First-principles data

With r2SCAN, we obtain for monoclinic bismuth palladium zirconium oxide (Bi2PdZrO6) (space group C2, #5) a K/μ of 2.73, a speed of longitudinal sound waves of 4.35 km/s, a speed of sound (transverse waves) of 2.16 km/s, a mean sound speed of 2.42 km/s, a Debye temp. of 298 K and a minimum lattice thermal conductivity of 0.82 W/(m K).

With r2SCAN, we obtain for orthorhombic calcium platinum antimonide (CaPtSb) (space group Pnma, #62) (remark: metallic, and in good metals electrons carry most of the heat) a K/μ of 2.27, a speed of longitudinal sound waves of 4.05 km/s, a speed of sound (transverse waves) of 2.13 km/s, a mean sound speed of 2.38 km/s, a Debye temp. of 252 K and a minimum lattice thermal conductivity of 0.58 W/(m K).

Calculations on tetragonal Ca-Pd-Bi compound CaPd9Bi2 (space group P4/mmm, #123) with r2SCAN (remark: metallic, and in good metals electrons carry most of the heat) yield a K/μ of 2.87, a speed of longitudinal sound waves of 4.10 km/s, a speed of sound (transverse waves) of 2.00 km/s, a mean sound speed of 2.25 km/s, a Debye temp. of 259 K and a minimum lattice thermal conductivity of 0.68 W/(m K).

With r2SCAN, we obtain for orthorhombic Ti-Pt-Zn compound Ti3Pt3Zn2 (space group Immm, #71) (remark: metallic, and in good metals electrons carry most of the heat) a K/μ of 2.17, a speed of longitudinal sound waves of 4.94 km/s, a speed of sound (transverse waves) of 2.64 km/s, a mean sound speed of 2.95 km/s, a Debye temp. of 357 K and a minimum lattice thermal conductivity of 0.94 W/(m K).

Calculations on tetragonal hafnium niobium oxide (HfNbO4) (space group I41md, #109) with r2SCAN yield a K/μ of 2.69, a speed of longitudinal sound waves of 6.77 km/s, a speed of sound (transverse waves) of 3.37 km/s, a mean sound speed of 3.78 km/s, a Debye temp. of 488 K and a minimum lattice thermal conductivity of 1.4 W/(m K).

With r2SCAN, we obtain for monoclinic iridium aluminum silicide (Ir2Al8Si) (space group C2/m, #12) (remark: metallic, and in good metals electrons carry most of the heat) a K/μ of 1.66, a speed of longitudinal sound waves of 6.35 km/s, a speed of sound (transverse waves) of 3.67 km/s, a mean sound speed of 4.07 km/s, a Debye temp. of 489 K and a minimum lattice thermal conductivity of 1.2 W/(m K).

Calculations on cubic Al4La17Si9N33 (space group F-43m, #216) with r2SCAN yield a K/μ of 2.20, a speed of longitudinal sound waves of 6.37 km/s, a speed of sound (transverse waves) of 3.39 km/s, a mean sound speed of 3.79 km/s, a Debye temp. of 463 K and a minimum lattice thermal conductivity of 1.2 W/(m K).

Calculations on hexagonal barium mercury oxide (BaHgO2) (space group P6322, #182) with r2SCAN yield a K/μ of 3.19, a speed of longitudinal sound waves of 3.35 km/s, a speed of sound (transverse waves) of 1.58 km/s, a mean sound speed of 1.77 km/s, a Debye temp. of 191 K and a minimum lattice thermal conductivity of 0.47 W/(m K).